Simulation summary

With HSE06 hybrid DFT, we obtain for orthorhombic Sr₂CaP₂ (Ibam) a calculated least direct gap of 1.96 eV and a calculated band gap with spin-orbit coupling of 1.96 eV.

With r2SCAN+rVV10, we obtain for monoclinic Cs₆Au₃H₂Cl (C2/m) a calculated least direct gap of 2.33 eV and a calculated band gap with spin-orbit coupling of 2.26 eV.

Calculations on rhombohedral LaYCl₆ (R3̄) with HSE06 hybrid DFT yield a calculated least direct gap of 6.11 eV and a calculated band gap with spin-orbit coupling of 5.90 eV.

Calculations on NaLi2Cl3 (I4/mmm) with HSE06 hybrid DFT yield a calculated least direct gap of 7.15 eV and a calculated band gap with spin-orbit coupling of 7.11 eV.

With HSE06 hybrid DFT, we obtain for rhombohedral TlAcSeS (R3m) a calculated least direct gap of 2.61 eV, a calculated band gap with spin-orbit coupling of 2.46 eV and a calculated least direct gap with spin-orbit coupling of 2.46 eV.

Calculations on Li3Ga(BO3)2 (P-1) with HSE06 hybrid DFT yield a calculated least direct gap of 6.36 eV and a calculated band gap with spin-orbit coupling of 6.20 eV.

Calculations on monoclinic Mg₂ScNbN₄ (P2/m) with HSE06 hybrid DFT yield a calculated least direct gap of 1.09 eV and a calculated band gap with spin-orbit coupling of 1.09 eV.

With HSE06 hybrid DFT, we obtain for Li2CeSe2S (Cmmm) a calculated least direct gap of 1.70 eV, a calculated band gap with spin-orbit coupling of 1.42 eV and a calculated least direct gap with spin-orbit coupling of 1.58 eV.

With HSE06 hybrid DFT, we obtain for triclinic RbNpI₂Br₆ (P1̄) a calculated least direct gap of 1.15 eV.

Calculations on monoclinic K₂USb₂Se₆ (C2/m) with HSE06 hybrid DFT yield a calculated least direct gap of 1.99 eV.

With HSE06 hybrid DFT, we obtain for cubic BaCuAs (P2₁3) a calculated least direct gap of 1.70 eV and a calculated band gap with spin-orbit coupling of 1.37 eV.

Calculations on monoclinic CsVP₂O₇ (P2₁/c) with r2SCAN+U yield a calculated least direct gap of 1.48 eV.

With GW (G₀W₀@r2SCAN), we obtain for rhombohedral YAgO₂ (R3̄m) a calculated least direct gap of 4.63 eV, a quasiparticle weight at valence top of 0.76, a quasiparticle weight at conduction bottom of 0.79, a calculated band gap with spin-orbit coupling of 4.26 eV and a calculated least direct gap with spin-orbit coupling of 4.60 eV.

Calculations on monoclinic POCl₂F (P2₁/c) with HSE06 hybrid DFT yield a calculated least direct gap of 6.98 eV and a calculated band gap with spin-orbit coupling of 6.89 eV.

With GW (G₀W₀@r2SCAN), we obtain for orthorhombic Sr₃ZnO₄ (Cmmm) a calculated least direct gap of 4.05 eV, a quasiparticle weight at valence top of 0.75, a quasiparticle weight at conduction bottom of 0.82, a calculated band gap with spin-orbit coupling of 4.01 eV and a calculated least direct gap with spin-orbit coupling of 4.04 eV.

Calculations on monoclinic MnW₂Se₂S₄ (Pc) with HSE06 hybrid DFT yield a calculated least direct gap of 0.68 eV and a calculated band gap with spin-orbit coupling of 0.42 eV.

Calculations on Ca3BeON2 (P4/mmm) with HSE06 hybrid DFT yield a calculated least direct gap of 2.37 eV and a calculated band gap with spin-orbit coupling of 2.28 eV.

Calculations on triclinic BaV₃(BO₃)₄ (P1) with HSE06 hybrid DFT yield a calculated least direct gap of 1.30 eV.

With HSE06 hybrid DFT, we obtain for monoclinic SrMgF₄ (strontium magnesium fluoride) (P2₁) a calculated least direct gap of 9.09 eV and a calculated band gap with spin-orbit coupling of 9.09 eV.

With r2SCAN meta-GGA, we obtain for orthorhombic KYb₂F₇ (Cmmm) a calculated least direct gap of 1.11 eV and a calculated band gap with spin-orbit coupling of 0.84 eV.

With HSE06 hybrid DFT, we obtain for tetragonal MgCdZn₂O₄ (I4̄2m) a calculated least direct gap of 2.48 eV and a calculated band gap with spin-orbit coupling of 2.48 eV.

Calculations on orthorhombic FrPu₂Cl₇ (Cmmm) with r2SCAN+U yield a calculated least direct gap of 1.94 eV and a calculated band gap with spin-orbit coupling of 1.63 eV.

Calculations on triclinic C₁₅H₂₀ClNO₃ (P1̄) with HSE06 hybrid DFT yield a calculated least direct gap of 4.70 eV and a calculated band gap with spin-orbit coupling of 4.68 eV.

Calculations on monoclinic KEu(NH₂)₄ (C2/c) with HSE06 hybrid DFT yield a calculated least direct gap of 2.50 eV.